Calculated properties

Hg₃GeO₄ (P1, #1)
functional: HSE06+D3(BJ)
calculated E_g: 2.7 eV

BiTi₂Sb₃ (Fmm2, #42)
functional: vdW-DF
N(E) within ~0.2 eV of E_F: 0.430 states/eV per atom

Ga₅In₂P₇ (R3m, #160), ε_[0001] = +1.5%, uniaxial
functional: DFT (r2SCAN)
conduction-band effective mass: 0.12 m_e

Ga₂V₆C (I4/mmm, #139), (100) biaxial strain, ε = +1.5%
functional: DFT (r2SCAN)
volume: 13 Å³ per atom

AgRh₆Cr (P4/mmm, #123)
functional: DFT (PBEsol)
elastic stiffness coefficient c13: 186.5 GPa
elastic stiffness coefficient c33: 384.4 GPa
elastic stiffness coefficient c44: 154.5 GPa
max. atomic spin moment m_s: 0.822 μB
Poisson's ratio (Hill): 0.278
polycrystalline longitudinal sound velocity: 6.056 km s⁻¹

Ni₇Co₃ (Amm2, #38), ε_[100] = +1%, uniaxial
functional: DFT (PBEsol)
unit-cell parameter a: 3.508 angstrom
cell length b: 3.463 angstrom
unit-cell edge length c: 17.13 angstrom
mass density: 9.380 g/cm3
average distance from each atom to its closest neighbor: 2.427 angstrom
min. Ni–1NN distance: 2.420 angstrom

Mg3Zn3S5Se (P1)
functional: DFT (PBEsol)
volume: 21 Å³ per atom

Zr₃TiS₄Se₄ (P3m1, #156)
functional: rVV10
incompressibility: 40 GPa

SiSn (P3m1, #156)
functional: DFT (r2SCAN)
enthalpy of formation: 0.2 eV/atom

Pd₈PtBa₃ (R3̄m, #166)
functional: DFT (r2SCAN)
mass density: 9.914 g/cm3
average distance from each atom to its closest neighbor: 2.846 angstrom
unit-cell parameter a: 5.598 angstrom
unit-cell edge length c: 27.01 angstrom
mean first-shell distance at the Ba site: 3.411 angstrom

Al₂Co (Fddd, #70)
functional: MACE-MPA-0 (machine-learned potential)
volume: 14 Å³ per atom

hexagonal Ge₂Bi₂Te₅, (0001) biaxial strain, ε = -1.6%
functional: r²SCAN+rVV10
direction-averaged hole mass m_h (harmonic mean): 0.136 m_e
energy difference ΔE with respect to the unstrained lattice: 4.285 meV/atom
mean in-plane normal stress in the tension-positive convention: -1.358 GPa